{"formula": "the aqueous cleavage of the Si-C bond of Si(OH)3-C6H5 (a cluster model of a low-k film, as made or after a plasma) by OH⁻", "case": "3 further explicit waters, etchant at 1 mol/L, associative path", "xc": "LC-ωPBE-D3(BJ)/SMD//B3LYP-D4", "remark": "this method missed its lab check; the change with temperature is unreliable; B3LYP-D4 and ωB97M-V disagree, so the saddle may be misplaced", "log10 of the reaction rate per bond in 1/s from the Eyring equation at 80 °C with 1 M etchant": -6.6}
{"formula": "Si-O bond breaking by HF2⁻(aq) in SiO2 modeled as a Si(OSiH3)(OH)2-OSiH3 cluster", "case": "1 extra explicit H2O, 1 M etchant, associative mechanism", "xc": "LC-ωPBE-D3(BJ)/SMD//B3LYP-D4", "remark": "this method missed its lab check; the change with temperature is unreliable; with so few waters the barrier may be far off", "log10 of the reaction rate per bond in 1/s from the Eyring equation at 80 °C with 1 M etchant": 4.2}
{"formula": "the aqueous cleavage of the Si-O bond of SiF3-OSi(OH)3 (a cluster model of SiO2) by HF2⁻", "case": "6 further explicit waters, etchant at 1 mol/L, associative path", "xc": "PBE0-D3(BJ)/SMD//B3LYP-D4", "remark": "this method missed its lab check; the change with temperature is unreliable", "log10 of the reaction rate per bond in 1/s from the Eyring equation at 80 °C with 1 M etchant": 8.3}
{"formula": "the aqueous cleavage of the Ge-Si bond of GeH2(SiH3)-SiH3 (a cluster model of SiGe) by water", "case": "1 further explicit water, in pure water, direct path with no adduct", "xc": "DLPNO-CCSD(T)/CBS//B3LYP-D4 plus ωB97M-V/SMD solvation", "remark": "this method missed its lab check; the change with temperature is unreliable; ωB97M-V's barriers for Ge and SiGe are far above those from measured etch rates", "log10(k_Eyring/s⁻¹) per bond at 80 °C in pure water": -21.3, "log10(k_Eyring/s⁻¹) per bond at 160 °C in pure water": -16.1}
{"formula": "Si-H cleavage by HF(aq) in SiH2(OH)-H", "case": "3 additional explicit water molecules, 1 M etchant, associative mechanism", "xc": "r2SCAN-D4/SMD//B3LYP-D4", "remark": "this method missed its lab check; the change with temperature is unreliable", "log10 of the reaction rate per bond in 1/s from the Eyring equation at 80 °C with 1 M etchant": 4.9}
{"formula": "the aqueous cleavage of the Si-B bond of SiH2(OH)-BH3⁻ (a cluster model of boron-doped silicon) by water (helped by H3PO4)", "case": "3 further explicit waters, etchant at 1 mol/L, direct path with no adduct", "xc": "ωB97M-V/C-PCM//B3LYP-D4", "remark": "this method missed its lab check; the change with temperature is unreliable", "log10 of the reaction rate per bond in 1/s from the Eyring equation at 80 °C with 1 M etchant": 0.6, "log10 of the reaction rate per bond in 1/s from the Eyring equation at 160 °C with 1 M etchant": 1.1}
{"formula": "H3PO4-induced splitting of Si(OH)F2-OSiH3 (SiO2 model cluster) at its Si–O bond under aqueous conditions", "case": "1 extra explicit H2O, 1 M etchant, associative mechanism", "xc": "PBE0-D3(BJ)/SMD//B3LYP-D4", "remark": "this method missed its lab check; the change with temperature is unreliable", "log10 of the reaction rate per bond in 1/s from the Eyring equation at 80 °C with 1 M etchant": 3.2, "log10 of the reaction rate per bond in 1/s from the Eyring equation at 160 °C with 1 M etchant": 3.2}
{"formula": "aqueous oxidation of the Si-Si bond of SiF3-SiH2CH3 (a cluster model of carbon-doped silicon) by peracetic acid", "case": "extra explicit H2O: 3, etchant: 1 mol/L, reaction type: multistep oxidation", "xc": "PBE0-D3(BJ)/SMD//B3LYP-D4", "remark": "this method missed its lab check; the change with temperature is unreliable", "log10 of the reaction rate per bond in 1/s from the Eyring equation at 80 °C with 1 M etchant": 4.8}
{"formula": "the aqueous cleavage of the Si-O bond of Si(OH)3-OSi(NH2)3 (a cluster model of silicon oxynitride) by HF", "case": "3 further explicit waters, etchant at 1 mol/L, associative path", "xc": "r2SCAN-D4/SMD//B3LYP-D4", "remark": "this method missed its lab check; the change with temperature is unreliable", "log10 of the reaction rate per bond in 1/s from the Eyring equation at 80 °C with 1 M etchant": 6.2}
{"formula": "attack of the HO2⁻ anion on the Si-N bond of the silicon nitride model cluster Si(NH2)2(OH)-N(SiH3)2 in aqueous solution, cleaving it with the O-O bond of the anion preserved", "case": "3 additional explicit water molecules, 1 M etchant, associative mechanism", "xc": "ωB97M-V/C-PCM//B3LYP-D4", "remark": "this method missed its lab check; the change with temperature is unreliable; ωB97M-V's Si-N barriers are far below those from measured etch rates", "log10 of the reaction rate per bond in 1/s from the Eyring equation at 80 °C with 1 M etchant": 1.6}
{"formula": "solution-phase oxidation by ClO⁻ of the Si–Si linkage in SiH(OH)2–SiH3 (a cluster mimicking silicon, with water as solvent)", "case": "extra explicit H2O: 3, etchant: 1 mol/L, reaction type: multistep oxidation", "xc": "DLPNO-CCSD(T)/CBS//B3LYP-D4 plus ωB97M-V/SMD solvation", "remark": "this method missed its lab check; the change with temperature is unreliable; only the oxidant's O transfer was searched, and its Cl transfer may be much faster", "log10 of the reaction rate per bond in 1/s from the Eyring equation at 80 °C with 1 M etchant": 5.7}
{"formula": "aqueous oxidation of the Ge-Ge bond of Ge(OGeH3)2(GeH3)-GeH3 (a cluster model of germanium under its native oxide) by H2O2", "case": "extra explicit H2O: 3, etchant: 1 mol/L, reaction type: multistep oxidation", "xc": "PBE0-D3(BJ)/SMD//B3LYP-D4", "remark": "this method missed its lab check; the change with temperature is unreliable; ωB97M-V's barriers for Ge and SiGe are far above those from measured etch rates", "log10 of the reaction rate per bond in 1/s from the Eyring equation at 80 °C with 1 M etchant": -6.6}
{"formula": "oxidation by aqueous HO2⁻ of the Si–H bond in silicon modeled as a Si(SiH3)3–H cluster", "case": "extra explicit H2O: 4, etchant: 1 mol/L, reaction type: multistep oxidation", "xc": "PBE0-D3(BJ)/SMD//B3LYP-D4", "remark": "this method missed its lab check; the change with temperature is unreliable", "log10 of the reaction rate per bond in 1/s from the Eyring equation at 80 °C with 1 M etchant": -0.5}
{"formula": "the aqueous cleavage of the Si-Cl bond of Si(SiH3)3-Cl (a cluster model of silicon after a halogen's etch) by HF", "case": "3 further explicit waters, etchant at 1 mol/L, associative path", "xc": "ωB97M-V/C-PCM//B3LYP-D4", "remark": "this method missed its lab check; the change with temperature is unreliable; a lower path may exist", "log10 of the reaction rate per bond in 1/s from the Eyring equation at 80 °C with 1 M etchant": 6.5}
{"formula": "Si-O cleavage by aqueous HO2⁻ (O-O bond preserved) in a Si(OH)F2-OSi(OH)3 cluster representing SiO2", "case": "3 additional explicit water molecules, 1 M etchant, associative mechanism", "xc": "r2SCAN-D4/SMD//B3LYP-D4", "remark": "this method missed its lab check; the change with temperature is unreliable", "log10 of the reaction rate per bond in 1/s from the Eyring equation at 80 °C with 1 M etchant": 3.0}
{"formula": "H3PO4-induced splitting of SiF3-OSi(OH)3 (SiO2 model cluster) at its Si–O bond under aqueous conditions", "case": "4 additional explicit water molecules, 1 M etchant, associative mechanism", "xc": "LC-ωPBE-D3(BJ)/SMD//B3LYP-D4", "remark": "this method missed its lab check; the change with temperature is unreliable; the vibrations don't confirm a saddle", "log10 of the reaction rate per bond in 1/s from the Eyring equation at 80 °C with 1 M etchant": 5.2, "log10 of the reaction rate per bond in 1/s from the Eyring equation at 160 °C with 1 M etchant": 4.3}
{"formula": "the aqueous cleavage of the Si-O bond of Si(CH3)3-OSiH3 (a cluster model of a low-k organosilicate) by H3PO4 with H3O⁺", "case": "3 further explicit waters, etchant at 1 mol/L, its parts already together, direct path with no adduct", "xc": "ωB97M-V/SMD//B3LYP-D4", "remark": "this method missed its lab check", "log10 k (Eyring, per bond, k in s⁻¹, 25 °C, 1 M preassociated etchant)": -3.4}
{"formula": "HF-induced splitting of In(OH)2(H2O)-PH2 (InP model cluster) at its In–P bond under aqueous conditions", "case": "no additional explicit waters, 1 M etchant, path with the incoming group binding the metal first", "xc": "LC-ωPBE-D3(BJ)/SMD//B3LYP-D4", "remark": "this method missed its lab check; the change with temperature is unreliable; the metal has fewer neighbors than in many solids, so may react far more easily than its film; the metal may hold too few waters; ωB97M-V's barriers on metals are below measured ones", "log10 of the reaction rate per bond in 1/s from the Eyring equation at 80 °C with 1 M etchant": -0.9}
{"formula": "the aqueous cleavage of the Si-Si bond of SiF2-Si on an edge of a ten-atom cage cut from silicon and capped with H, as on a (100) face (a cluster model of silicon) by OH⁻ with N(CH3)4⁺", "case": "3 further explicit waters, etchant at 1 mol/L, its parts already together, associative path", "xc": "ωB97M-V/C-PCM//B3LYP-D4", "remark": "this method missed its lab check; the change with temperature is unreliable; rough, as its top isn't a saddle", "log10 k (Eyring, per bond, k in s⁻¹, 80 °C, 1 M preassociated etchant)": 5.4}
{"formula": "hydrolysis of the Sc–N bond in the ScN cluster model Sc(OH)F(H2O)-NHSc(OH)2(H2O) by H2O in aqueous solution", "case": "neat H₂O, hydrolytic route, 3 added explicit H₂O", "xc": "PBE0-D3(BJ)/SMD//B3LYP-D4", "remark": "this method missed its lab check; the change with temperature is unreliable; the metal has fewer neighbors than in many solids, so may react far more easily than its film; the metal may hold too few waters; ωB97M-V's barriers on metals are below measured ones; forms with a further bridge, which can be much lower, were left out", "log10(k_Eyring/s⁻¹) per bond at 80 °C in pure water": 5.3, "log10(k_Eyring/s⁻¹) per bond at 160 °C in pure water": 6.0}
{"formula": "water-induced Si–H scission in the Si model cluster SiH(SiH3)2-H under aqueous conditions", "case": "microsolvated by 6 additional waters, in pure water, associative channel", "xc": "r2SCAN-D4/SMD//B3LYP-D4", "remark": "this method missed its lab check; the change with temperature is unreliable", "log10(k_Eyring/s⁻¹) per bond at 80 °C in pure water": -2.5, "log10(k_Eyring/s⁻¹) per bond at 160 °C in pure water": -1.3}
{"formula": "the aqueous oxidation of the Si-H bond of SiH2(CH3)-H (a cluster model of hydrogen-rich SiC or SiCO) by peracetic acid", "case": "3 further explicit waters, etchant at 1 mol/L, multistep oxidation", "xc": "LC-ωPBE-D3(BJ)/SMD//B3LYP-D4", "remark": "this method missed its lab check; the change with temperature is unreliable", "log10 of the reaction rate per bond in 1/s from the Eyring equation at 80 °C with 1 M etchant": -11.6}
{"formula": "H2SO4-induced splitting of Si(OSiH3)2F-OSiH3 (SiO2 model cluster) at its Si–O bond under aqueous conditions", "case": "reactants plus 3 explicit H2O, preformed etchant complex conc. 1 M, associative mechanism", "xc": "ωB97M-V/SMD//B3LYP-D4", "remark": "this method missed its lab check", "log10 k (Eyring, per bond, k in s⁻¹, 25 °C, 1 M preassociated etchant)": 0.0}
{"formula": "the aqueous cleavage of the Al-O bond of Al(OH)2(H2O)-OSi(OH)3 (a cluster model of a silicate of Al) by HBr", "case": "3 further explicit waters, etchant at 1 mol/L, its parts already together, a path on which the metal first binds the new group", "xc": "r2SCAN-D4/SMD//B3LYP-D4", "remark": "this method missed its lab check; the change with temperature is unreliable; the metal has fewer neighbors than in many solids, so may react far more easily than its film; the metal may hold too few waters; ωB97M-V's barriers on metals are below measured ones; forms with a further bridge, which can be much lower, were left out", "log10 k (Eyring, per bond, k in s⁻¹, 80 °C, 1 M preassociated etchant)": 3.5}
{"formula": "aqueous SiH2(OH)-SiH3 + H3O⁺ reaction (acid hydrolysis of the Si–Si bond in a cluster model of silicon)", "case": "direct mechanism with no adduct intermediate, 3 additional explicit waters, etchant concentration 1 mol/L", "xc": "r2SCAN-D4/SMD//B3LYP-D4", "remark": "this method missed its lab check; the change with temperature is unreliable; probably too high, as the hydronium must stay beside the bond", "log10 of the reaction rate per bond in 1/s from the Eyring equation at 80 °C with 1 M etchant": -10.7, "log10 of the reaction rate per bond in 1/s from the Eyring equation at 160 °C with 1 M etchant": -8.2}
{"formula": "the aqueous cleavage of the Si-O bond of Si(CH3)2-O in the ring Si(CH3)2O(SiH2O)2 (a cluster model of a low-k organosilicate) by H3PO4", "case": "3 further explicit waters, etchant at 1 mol/L, direct path with no adduct", "xc": "LC-ωPBE-D3(BJ)/SMD//B3LYP-D4", "remark": "this method missed its lab check; the change with temperature is unreliable", "log10 of the reaction rate per bond in 1/s from the Eyring equation at 80 °C with 1 M etchant": -2.8, "log10 of the reaction rate per bond in 1/s from the Eyring equation at 160 °C with 1 M etchant": -1.8}
{"formula": "scission of the Hf–O linkage in Hf(OH)3–OZr(OH)3 (cluster representing doped or mixed HfO2) by H2O2 in water, with no O–O cleavage of the etchant", "case": "3 additional explicit water molecules, 1 M etchant, pathway in which the metal first binds the incoming group", "xc": "ωB97M-V/C-PCM//B3LYP-D4", "remark": "this method missed its lab check; the change with temperature is unreliable; the metal has fewer neighbors than in many solids, so may react far more easily than its film; the metal may hold too few waters; ωB97M-V's barriers on metals are below measured ones; forms with a further bridge, which can be much lower, were left out", "log10 of the reaction rate per bond in 1/s from the Eyring equation at 80 °C with 1 M etchant": 2.9}
{"formula": "F⁻-mediated splitting of Ti(OH)3-OTi(OH)3 (TiO2 model cluster) at its Ti–O bond under aqueous conditions", "case": "no additional explicit waters, 1 M etchant, path with the incoming group binding the metal first", "xc": "r2SCAN-D4/SMD//B3LYP-D4", "remark": "this method missed its lab check; the change with temperature is unreliable; the metal has fewer neighbors than in many solids, so may react far more easily than its film; the metal may hold too few waters; with so few waters the barrier may be far off; ωB97M-V's barriers on metals are below measured ones; forms with a further bridge, which can be much lower, were left out", "log10 of the reaction rate per bond in 1/s from the Eyring equation at 80 °C with 1 M etchant": 5.7}
{"formula": "germanium-silicon bond oxidation by an aqueous etchant of H2O2 plus HCl in the GeH2(OH)-SiH3 cluster used to model SiGe", "case": "3 more explicit waters, c(etchant) = 1 mol/L, etchant preassembled, oxidation in multiple steps", "xc": "LC-ωPBE-D3(BJ)/SMD//B3LYP-D4", "remark": "this method missed its lab check; the change with temperature is unreliable; ωB97M-V's barriers for Ge and SiGe are far above those from measured etch rates", "log10 k (Eyring, per bond, k in s⁻¹, 80 °C, 1 M preassociated etchant)": -6.7}
{"formula": "aqueous HF2⁻ cleavage of the B-N bond of the B(NH2)2-NHB(NH2)2 cluster, a model of boron nitride", "case": "3 additional explicit water molecules, 1 M etchant, associative mechanism", "xc": "PBE0-D3(BJ)/SMD//B3LYP-D4", "remark": "this method missed its lab check; the change with temperature is unreliable", "log10 of the reaction rate per bond in 1/s from the Eyring equation at 80 °C with 1 M etchant": 1.8}
{"formula": "the aqueous oxidation of the Si-Si bond of Si(OH)3-SiH2BH3⁻ (a cluster model of boron-doped silicon) by peracetic acid", "case": "3 further explicit waters, etchant at 1 mol/L, multistep oxidation", "xc": "LC-ωPBE-D3(BJ)/SMD//B3LYP-D4", "remark": "this method missed its lab check; the change with temperature is unreliable", "log10 of the reaction rate per bond in 1/s from the Eyring equation at 80 °C with 1 M etchant": -3.4}
{"formula": "aqueous-phase scission of the Si-C linkage by H3PO4 in the Si(OSiH3)2(OH)-CH3 cluster representing a low-κ SiCOH dielectric", "case": "direct mechanism with no adduct intermediate, 3 additional explicit waters, etchant concentration 1 mol/L", "xc": "r2SCAN-D4/SMD//B3LYP-D4", "remark": "this method missed its lab check; the change with temperature is unreliable", "log10 of the reaction rate per bond in 1/s from the Eyring equation at 80 °C with 1 M etchant": -14.6, "log10 of the reaction rate per bond in 1/s from the Eyring equation at 160 °C with 1 M etchant": -11.8}